Computed values

r2SCAN+rVV10 gives the reaction OH* + tBuCOOH → O2CtBu* + H2O (tBuCOOH = pivalic acid) on amorphous SiO2 surface with an OH density of 4.1 nm⁻² (1.45 nm² cell) (remark: one patch of a glass that a learned potential made; the saddle covers only part of the step; the slab has a lower form) a d_TS(H–O) of the bond formed in the reaction of 1.47 Å, a d_TS(Si–O) of the bond formed in the reaction of 1.99 Å, a d_TS(O–H) of the bond cleaved in the reaction of 1.03 Å, a d_TS(Si–O) of the bond cleaved in the reaction of 1.71 Å, a lower bound for the imaginary normal-mode frequency of the first-order saddle point of 55 cm^-1 and a ΔZPE‡ relative to the separated reactants of 0.04 eV.